First-principles data

[LDA] Y₅Te in P4/mmm, no. 123, (110) face, 13.4-Å-thick slab (remark: doubtful: it includes the strain energy of another functional's geometry): E_surf = 0.99 J/m^2
[rVV10] LaYSeS in R3m, no. 160, (112̄0) face, 16.1-Å-thick slab (remark: doubtful: it includes the strain energy of another functional's geometry): E_surf = 1.16 J/m^2
[SCAN+rVV10] MnCu₂In in Fm3̄m, no. 225, (110) face, 8.6-Å-thick slab (remark: doubtful: it includes the strain energy of another functional's geometry): E_surf = 1.36 J/m^2
[BEEF-vdW] dimolybdenum carbide (Mo₂C) in Pnnm, no. 58, (010) face, 13.0-Å-thick slab (remark: doubtful: it includes the strain energy of another functional's geometry): E_surf = 3.02 J/m^2